Formula  System  Method  Remark  Result
bare Ru(0001)  reaction [C9H15N2]* + Hf(NMe2)4 → NMe2* + [C9H15N2]Hf(NMe2)3* (Hf(NMe2)4 = tetrakis(dimethylamido)hafnium) at a full inhibitor layer of 1,3-diisopropylimidazol-2-ylidene (bound by IiPr → C9H15N2* + ½ H2; 1.9 per nm²), 1.57 nm² cell, gas at 10 Pa  transition-state theory on r2SCAN+rVV10  not checked against measurements; from a constrained structure, not a true saddle; with estimated vibrations  log10 of the frequency factor for reaction of the adsorbed molecule in s⁻¹ at 250 °C 8.6; log10 of the first-order rate constant for reaction of the adsorbed species, in s⁻¹, at 250 °C -29.8
a-HfO2 (6.7 OH/nm²)  reaction O-H* + GaCl3 → O-GaCl2* + HCl at a full inhibitor layer of aniline (bound by aniline + OH* → C6H6N* + H2O; 4.2 per nm²), less one molecule per cell,, 1.19 nm² cell  ωB97M-V//r2SCAN+rVV10  not checked against measurements; one patch of a glass that a learned potential made  ΔE‡ relative to the separated reactants -0.64 eV; activation barrier relative to the adsorbed state 0.53 eV; ΔETS, inhibited minus uninhibited surface, each at its best site 0.52 eV; reaction energy from the separated reactants to the adsorbed products -1.11 eV; reaction energy including product desorption, relative to the separated reactants -0.77 eV
pristine Cu(111)  reaction Ta(NtBu)(NMe2)3 → Ta(NtBu)(NMe2)2* + NMe2* (Ta(NtBu)(NMe2)3 = (tert-butylimido)tris(dimethylamido)tantalum), 1.48 nm² cell  r2SCAN+rVV10  this method missed its lab check on barriers  activation barrier relative to the adsorbed state 0.64 eV; ΔE‡ relative to the separated reactants -1.39 eV
TiN(111), with a full layer of O in the places of the next N, and H on one O in three, carrying the product of O-H* + RuCpEt(CO)2 → O-RuEt(CO)2* + CpH  H2 adsorbed, 0.93 nm² cell  transition-state theory on r2SCAN+rVV10  not checked against measurements; the precursor's own reaction is doubtful  Arrhenius desorption activation energy of the intact molecule at 250 °C 0.01 eV; log10 of the prefactor of molecular desorption in s⁻¹ at 250 °C 13.0; 150 °C rate constant for desorption as the intact molecule, as log10(k/s⁻¹) 12.9; 250 °C rate constant for desorption as the intact molecule, as log10(k/s⁻¹) 12.9; 350 °C rate constant for desorption as the intact molecule, as log10(k/s⁻¹) 12.9; 450 °C rate constant for desorption as the intact molecule, as log10(k/s⁻¹) 12.9
pristine W(110)  H2 adsorbed on a full inhibitor layer of pyrrole (bound by pyrrole → C4H4N* + ½ H2; 4.7 per nm²), 1.48 nm² cell  r2SCAN+rVV10  -  change in the surface-normal dipole moment per cell on adsorption, positive if its positive end is on the vacuum side -0.04 e Å; work function change ΔΦ on adsorption 0.05 eV; zero-point energy correction to the adsorption energy 0.14 eV; ΔS_ads (harmonic, 250 °C, 1 bar) -122 J/(mol K)
Ru(0001) surface covered by disordered RuO2 with 3.8 OH/nm² (Ru native-oxide model)  bis(cyclopentadienyl)cobalt adsorbed, 1.57 nm² cell, gas at 10 Pa  transition-state theory on r2SCAN+rVV10  not checked against measurements; crowded by its periodic images; one patch of a glass that a learned potential made; the adsorbed molecule is an ion  log10 of the equilibrium fractional coverage by the intact molecule at 250 °C, ignoring reactions 0.0
amorphous WO3 with 4.1 OH per nm² (a model of tungsten's native oxide), carrying the product of O-H* + Ru(EtCp)(NC4H4) → O-Ru(EtCp)* + pyrrole  H2 adsorbed, 1.46 nm² cell  r2SCAN+rVV10  includes a rearrangement of the surface; one patch of a glass that a learned potential made; the reference surface relaxed to a lower form  minimum H(molecule)–Ru(surface) distance 1.75 angstrom; increase in d(H-H) over its gas-phase value for the adsorbed molecule's most stretched H-H bond 15 %; net Bader charge on the adsorbed molecule -0.03 e
bare TaN(100), cubic phase, distorted  tetrakis(dimethylamido)hafnium adsorbed on a full inhibitor layer of bis(dimethylamino)dimethylsilane (bound by SiMe2(NMe2)2 → SiC4H12N* + C2H6N*; 1.3 per nm²), less one molecule per cell,, 1.54 nm² cell, gas at 10 Pa  transition-state theory on optB88-vdW//r2SCAN+rVV10  not checked against measurements; its electronic state is in doubt; the ideal slab's distortion is peculiar to this cell; with estimated vibrations  log10 of the equilibrium fractional coverage by the intact molecule at 250 °C, ignoring reactions 0.0
(110)-oriented silicon terminated with one hydrogen per topmost surface atom  reaction Si-H* + Ru(tmm)(CO)3 → Si-Ru(CO)3(tmm·H)* (Ru(tmm)(CO)3 = tricarbonyl(trimethylenemethane)ruthenium), 1.25 nm² cell, gas at 10 Pa  transition-state theory on optB88-vdW//r2SCAN+rVV10  r2SCAN+rVV10 missed its lab check on sticking probabilities; from a constrained structure, not a true saddle; the product can fall back, so it assumes a further step that takes 1 s; with estimated vibrations  log10 of the net turnover frequency in s⁻¹ at 150 °C, neglecting competing reactions -14.1; log10 of the net turnover frequency in s⁻¹ at 250 °C, neglecting competing reactions -13.8; log10 of the net turnover frequency in s⁻¹ at 350 °C, neglecting competing reactions -13.6; log10 of the net turnover frequency in s⁻¹ at 450 °C, neglecting competing reactions -13.5
Si0.5Ge0.5(100), with OH on each dimer's Si and H on its Ge, on alternate sides of the row  inhibitor layer of butanethiol (bound by BuSH → C4H9S* + H*, opening a bond of the surface), 1.22 nm² cell, 0.8 molecules per nm²  r2SCAN+rVV10  this layer may not form  mean d(S-Si) of the bonds to the surface 2.13 angstrom; average Bader charge on each molecule's largest adsorbed fragment -0.71 e; shift in the slab cell's dipole moment on inhibitor coverage, relative to the uninhibited surface (positive end towards vacuum counted as positive) 0.16 e Å
methylated amorphous SiO2 (a model of SiOCH), with 2.8 Si-CH3 and 1.4 OH per nm², carrying the product of O-H* + Mo(C6H6)2 → O-Mo(C6H6)(C6H6·H)*  reaction Mo(C6H6)(C6H6·H)* + H2 → MoH(C6H6)* + C6H6·H2, 1.45 nm² cell  optB88-vdW//r2SCAN+rVV10  not checked against measurements; one patch of a glass that a learned potential made; the slab may have a lower form  reaction energy from the separated reactants to the adsorbed products 0.07 eV; reaction energy including product desorption, relative to the separated reactants 1.14 eV; ΔE, separated reactants → separated products, annealed surface 1.04 eV; energy of desorption of the volatile product 1.07 eV
Mo(110) surface covered by half a monolayer of oxygen on triply coordinated sites in a (2×1) pattern  reaction [C6H6N]* + MoO2Cl2 → Cl* + [C6H6N]MoO2Cl at a full inhibitor layer of aniline (bound by aniline → C6H6N* + ½ H2; 3.9 per nm²), 1.82 nm² cell  optB88-vdW//r2SCAN+rVV10  not checked against measurements; from a constrained structure, not a true saddle  ΔE‡ relative to the separated reactants 0.86 eV; activation barrier relative to the adsorbed state 1.48 eV
hydroxylated hexagonal La2O3(0001) (10.0 OH/nm²)  reaction MoO2Cl2 → MoO2Cl* + Cl* at a full inhibitor layer of butanethiol (bound by BuSH + OH* → C4H9S* + H2O; 5.8 per nm²), 1.20 nm² cell, gas at 10 Pa  transition-state theory on HSE06-D3(BJ)//r2SCAN+rVV10  not checked against measurements; from a constrained structure, not a true saddle; includes a rearrangement of the surface; other bonds change too; the product can fall back, so it assumes a further step that takes 1 s; the slab has a lower form; the surface has many forms, and lower ones may exist; with estimated vibrations  log10 of the net turnover frequency in s⁻¹ at 250 °C, neglecting competing reactions -23.5; log10 of the net turnover frequency in s⁻¹ at 400 °C, neglecting competing reactions -21.5; log10 of the net turnover frequency in s⁻¹ at 550 °C, neglecting competing reactions -20.2
model of the native oxide film on cobalt, wurtzite CoO(0001) with bridging OH at a surface density of 5.7 nm⁻²  reaction O-H* + Mo(NtBu)2(NMe2)2 → O-Mo(NtBu)(NHtBu)(NMe2)2* (Mo(NtBu)2(NMe2)2 = bis(tert-butylimido)bis(dimethylamido)molybdenum), 1.40 nm² cell, gas at 10 Pa  transition-state theory on rev-vdW-DF2//r2SCAN+rVV10  this method missed its lab check on sticking probabilities; this method nearly closes the oxide's gap; with estimated vibrations  log10 of the first-order rate constant for reaction of the adsorbed species, in s⁻¹, at 250 °C 10.5
amorphous MoO3 with an OH density of 4.1 nm⁻², as a model of native Mo oxide  reaction C6H11* + H2 → C6H12 + H* at a full inhibitor layer of 3-hexyne (bound by hexyne + H* → C6H11*; 2.7 per nm²), 1.46 nm² cell  r2SCAN+rVV10  this method missed its lab check on layers' densities and losses; one patch of a glass that a learned potential made  activation barrier relative to the adsorbed state 1.77 eV; ΔE‡ relative to the separated reactants 1.64 eV; reaction energy including product desorption, relative to the separated reactants -0.11 eV
a-Al2O3 (7.2 OH/nm²)  MoO2Cl2 adsorbed on a full inhibitor layer of octylphosphonic acid (bound by OctPO3H2 → OctPO3H2*; 4.5 per nm²), less one molecule per cell,, 1.11 nm² cell  rev-vdW-DF2//r2SCAN+rVV10  not checked against measurements; includes a rearrangement of the surface; one patch of a glass that a learned potential made; the reference layer relaxed to a lower form; the slab has a lower form  ΔE_ads for the molecularly adsorbed state (negative = stable) -0.68 eV
bare β-Mo2N(001)  reaction SiMe3(NMe2) → C5H14NSi* + H* (by C-H scission, on the surface's metal atoms; SiMe3(NMe2) = (dimethylamino)trimethylsilane), 1.44 nm² cell, gas at 10 Pa  transition-state theory on rev-vdW-DF2//r2SCAN+rVV10  this method missed its lab check on sticking probabilities; its electronic state is in doubt; r2SCAN+rVV10's magnetism here may be an artefact; the slab has a lower form  Arrhenius activation energy of the reaction from the adsorbed state at 250 °C 0.41 eV; log10 of the first-order rate constant for reaction of the adsorbed species, in s⁻¹, at 250 °C 8.4; log10(k_rev/s⁻¹) at 250 °C 3.3; decadic logarithm of the reaction probability per incident molecule at 250 °C 0.0
NH2/NH-terminated amorphous Si3N4 (4.3 NH2/nm², 4.3 NH/nm²)  reaction C8H18O3P* + H2O → OctPO3H2 + OH* at a full inhibitor layer of octylphosphonic acid (bound by OctPO3H2 + NH2* → PC8H18O3* + NH3; 4.3 per nm²), 1.16 nm² cell, gas at 10 Pa  transition-state theory on optB88-vdW//r2SCAN+rVV10  r2SCAN+rVV10 missed its lab check on layers' densities and losses; its edge-sharing tetrahedra may be unusually reactive; one patch of a glass that a learned potential made; the slab has a lower form  log10 of the net turnover frequency in s⁻¹ at 150 °C, neglecting competing reactions -18.1; log10 of the net turnover frequency in s⁻¹ at 250 °C, neglecting competing reactions -12.5; log10 of the net turnover frequency in s⁻¹ at 350 °C, neglecting competing reactions -8.8; log10 of the net turnover frequency in s⁻¹ at 450 °C, neglecting competing reactions -6.2
bare Mo(110) versus α-cristobalite SiO2(101) with 4.9 Cl per nm²  initial uptake of MoOCl4 with no inhibitor, precursor at 10 Pa  transition-state theory on r2SCAN+rVV10 (no better than guessing on published processes)  this method missed its lab check on sticking probabilities; first steps on ideal surfaces, not a film's selectivity; the limits are for a further step that takes 1 s or no time; this approach missed its lab check on selectivity; uptake on Mo(110) may be too high  lower limit of log10 of the uptake rate on Mo(110) over that on chlorinated cristobalite (250 °C) 15.2; lower limit of log10 of the uptake rate on Mo(110) over that on chlorinated cristobalite (400 °C) 13.0; lower limit of log10 of the uptake rate on Mo(110) over that on chlorinated cristobalite (550 °C) 11.5; upper limit of log10 of the uptake rate on Mo(110) over that on chlorinated cristobalite (250 °C) 16.8; upper limit of log10 of the uptake rate on Mo(110) over that on chlorinated cristobalite (400 °C) 17.0; upper limit of log10 of the uptake rate on Mo(110) over that on chlorinated cristobalite (550 °C) 17.0